{"formula": "TaMoS2Se2", "case": "I-for-S substitution (next to 2 Mo and 1 Ta) in a sheet, substitution level 1/12", "xc": "PBEsol", "remark": "doubtful", "vacuum work function [eV]": 5.51}